First-principles data

A Ru atom (bonded to 10 C, and to In of the surface) of intact adsorbed RuCp2 on clean a-InGaZnO4 slab (areal coverage of 0.86 per square nanometer) was studied in r2SCAN+rVV10 (remark: one small patch, and a learned potential made the glass; a bond of the surface opens), where its smallest bond length d(Ru–C) equals 2.17 angstrom, its maximum bond distance r_max(Ru–C) equals 2.25 angstrom, its Ru–In bond length to the surface equals 2.82 angstrom and its height h above the top non-H atom of the adsorbate-free slab equals 1.2 angstrom.
Within ωB97M-V//r2SCAN+rVV10, the reaction [C4H7O2]* + Hf(NMe2)4 → NMe2* + [C4H7O2]Hf(NMe2)3 (Hf(NMe2)4 = tetrakis(dimethylamido)hafnium) at a full inhibitor layer of butanoic acid (bound by nPrCOOH + OH* → C4H7O2* + H2O; 3.4 per nm²) on amorphous SiO2 with 4.1×10¹⁴ OH/cm² (1.45 nm² surface unit cell) (remark: not checked against measurements; one patch of a glass that a learned potential made; the slab has a lower form) is found to have a reaction energy from the separated reactants to the adsorbed products of -2.00 eV.